First-principles data

PBE0-D3(BJ) on r²SCAN+rVV10 geometries predicts that the reaction Si-O + HBr → Si-Br + H-O of one molecule with one Si-O bond in amorphous porous organosilicate (SiCOH) with a 2:3 molar ratio of methyl groups to silicon (Si27C18O45H54 structural model) (at one 1.62 Å bond picked as typical, with the attacked Si bonded to 3 O and 1 C, and the leaving O to 2 Si at an angle of 141° to the bond) (remark: the same calculation in r2SCAN+rVV10 missed its lab check on reaction energies; the glass is a bond-switching model) has a reaction energy relative to the gas-phase molecule and the pristine glass (negative = exothermic) of 0.34 eV.

optB88-vdW//rev-vdW-DF2 gives the reaction Ti(CH2)Cl3* → TiCl3* + CH2* on Si-terminated C54-TiSi2(111) (remark: this method puts whole depositions too far uphill) a ΔE of reaction with adsorbates at infinite separation of -0.09 eV.

optB88-vdW//rev-vdW-DF2 predicts that CHOH(ads) → HCO(ads) + H(ads) on Al-terminated θ-phase CuAl2(001) (remark: not checked against measurements) has a ΔE of reaction with adsorbates at infinite separation of -0.55 eV.

RPBE//r²SCAN+rVV10 gives the etch step *WF4 + *F → WF5(g) (the W is an adatom, and takes F from the terrace) on (110) surface of tungsten carrying 3.5 F per nm² on the terrace (1.13 nm² cell) (remark: not checked against measurements; the open-shell product is less sure; the reference surface isn't in its lowest form; the surface rearranged as it relaxed) a ΔE to the separated products of 2.97 eV, an energy to desorb the gaseous product of 2.33 eV and a negative of the adsorption energy of the gaseous product in its most stable adsorbed form found of 2.38 eV.

r²SCAN+rVV10 gives the reaction O-SiMe3* + AlCl3 → O-AlCl2* + SiMe3Cl (inhibitor's displacement; following O-H* + SiMe3(NMe2) → O-SiMe3* + HNMe2; the grafted Si is bonded to one O of the surface) on α-cristobalite SiO2(101) with 4.9 single silanols per nm² (1.63 nm² cell) (remark: not checked against measurements; other bonds change too) an energy of the separated products relative to the separated reactants of -0.87 eV, an E(adsorbed products) − E(separated reactants), before desorption of -1.47 eV and a desorption energy of the volatile product of 0.60 eV.

r²SCAN+rVV10//rev-vdW-DF2 gives NO* + * → N* + O* on Mo(111), with * a surface site (remark: not checked against measurements) a ΔE of reaction with adsorbates at infinite separation of -2.89 eV.

RPBE//rev-vdW-DF2 gives the loss of one H atom from adsorbed NH3 to the Ru(0001) surface, leaving NH2* and H*, at an oxygen precoverage of 7.9 atoms per nm² (1.02 nm² cell) (remark: not checked against measurements) a ΔE of reaction with adsorbates at infinite separation of 0.88 eV.

r²SCAN+rVV10 predicts that the reaction Si-CH3 + H2 → Si-H + CH4 of one molecule with one Si-CH3 bond in hydrogenated amorphous silicon carbonitride (SiCN:H) with 39% H (modelled as Si36N22C28H54) (at one 1.88 Å bond picked as typical, with the attacked Si bonded to 4 C, and the leaving C to 3 H and 1 Si at angles of 107°, 113° and 115° to the bond) (remark: this method missed its lab check on reaction energies; the glass is a bond-switching model) has an E_products − E_reactants (free molecule and empty glass as reactants, byproduct removed to the gas phase) of -0.19 eV.

r²SCAN+rVV10//rev-vdW-DF2 predicts that scission of RhH(PF3)2* into Rh(PF3)2* and H* on Si-terminated MnP-type RhSi(011) (cell axes ordered b < a < c) (remark: this method puts whole depositions too far uphill) has a ΔE of reaction with adsorbates at infinite separation of -0.12 eV.

RPBE//r²SCAN+rVV10 predicts that the reaction Cl* + H* → HCl(g) (recombinative desorption) at the two atoms of one dimer (Ge-Cl and Ge-H) on Si(001)-(2×1) with first-layer atoms of Ge and all other surface sites capped by H (2.36 nm² cell) (remark: not checked against measurements) has a reaction energy including product desorption of 1.54 eV, a reaction energy ΔE before by-product desorption, products adsorbed of 1.55 eV and a desorption energy of the volatile product of -0.01 eV.

r²SCAN+rVV10 gives the reaction Ru(tmm)(CO)3 → Ru(tmm)(CO)2* + CO (Ru(tmm)(CO)3 = tricarbonyl(trimethylenemethane)ruthenium) at a full inhibitor layer of butylphosphonic acid (bound by BuPO3H2 + OH* → PC4H10O3* + H2O; 1.4 per nm²), less one molecule per cell, on amorphous WO3 slab with a surface OH density of 4.1 per nm², modeling the native oxide on tungsten (1.46 nm² cell) (remark: not checked against measurements; one patch of a glass that a learned potential made) a ΔEr for forming the adsorbed products from the non-interacting reactants of 0.56 eV and a reaction energy between isolated reactants and isolated products of 0.88 eV.

r²SCAN+rVV10//rev-vdW-DF2 predicts that the reaction Al(CH3CH(CH2)CH3)F* → AlF* + CH3CH(CH2)CH3* on Al-terminated Al3Ti(110) (remark: this method puts whole depositions too far uphill) has a ΔE of reaction with adsorbates at infinite separation of 0.74 eV.

RPBE//rev-vdW-DF2 predicts that the elementary step Ir(PF3)* → Ir* + PF3* on the Si termination of IrSi(011) (cell with b < a < c) (remark: this method puts whole depositions too far uphill) has a ΔE of reaction with adsorbates at infinite separation of 1.01 eV.

r²SCAN+rVV10//rev-vdW-DF2 predicts that the dissociation of adsorbed C2H2 into adsorbed CHC and H on the Al/Sc-terminated Al3Sc(111) surface (remark: not checked against measurements) has a ΔE of reaction with adsorbates at infinite separation of 0.25 eV.

optB88-vdW//rev-vdW-DF2 predicts that the dissociation of cyclo[CH2CH2CH2CH2CH]* into cyclo[CH2CH2CH2CHCH]* and H* on the Si-terminated PtSi(011) surface (axes b < a < c) (remark: not checked against measurements) has a ΔE of reaction with adsorbates at infinite separation of -0.23 eV.

rev-vdW-DF2 predicts that the reaction MoO2Br2* + SiI3* → MoO2Br* + SiBrI3* on Si-terminated Mo3Si(110) (remark: this method puts whole depositions too far uphill) has a ΔE of reaction with adsorbates at infinite separation of 0.43 eV.

rev-vdW-DF2 gives the reaction CH3C(O)CCCH2* → CH3CCCCH2* + O* on Ru/Si-terminated CsCl-type RuSi(110) (remark: not checked against measurements) a ΔE of reaction with adsorbates at infinite separation of 0.41 eV.

rev-vdW-DF2 gives SiCl2F(ads) → SiClF(ads) + Cl(ads) on Si-terminated TaSi2(10-12) (remark: not checked against measurements) a ΔE of reaction with adsorbates at infinite separation of -0.19 eV.

optB88-vdW//rev-vdW-DF2 predicts that the reaction Rh(CH2CHCHCH2)(Cp)* + H* → Rh(CH2CHCHCH2)* + CpH* on Rh(111) (remark: this method puts whole depositions too far uphill) has a ΔE of reaction with adsorbates at infinite separation of -0.05 eV.

r²SCAN+rVV10 predicts that the etch step *AlF + *F → AlF2(g) (the Al is an adatom, and takes F from the terrace) on RuAl(110) with 1.0 F per nm² on its terrace (1.00 nm² cell) (remark: not checked against measurements; r2SCAN+rVV10's magnetism here may be an artefact; the open-shell product is less sure) has a ΔE to the separated products of 3.07 eV and an energy to desorb the gaseous product of 3.41 eV.

rev-vdW-DF2 gives the reaction RhCp(CO)2* → Rh(cyclo[CCHCHCHCH])(CO)2* + H* on Al/Rh-terminated RhAl(110) (remark: this method puts whole depositions too far uphill) a ΔE of reaction with adsorbates at infinite separation of -0.09 eV.

optB88-vdW//rev-vdW-DF2 gives CH3CH(CH2)NCHCNC(CH2)CH2* decomposition to CH3CH(CH2)NCHCNCCH2* + CH2* on an Ni-terminated δ-Ni2Si(100) slab with axes labelled so that b < a < c (remark: not checked against measurements) a ΔE of reaction with adsorbates at infinite separation of 0.92 eV.

RPBE//rev-vdW-DF2 gives CH2OH(ads) → CHOH(ads) + H(ads) on Si-terminated NiSi2(111) (remark: not checked against measurements) a ΔE of reaction with adsorbates at infinite separation of 0.93 eV.

rev-vdW-DF2 predicts that CCHCH(C)O(ads) → CCHCHC(ads) + O(ads) on the Ir(211) surface (remark: not checked against measurements) has a ΔE of reaction with adsorbates at infinite separation of -1.03 eV.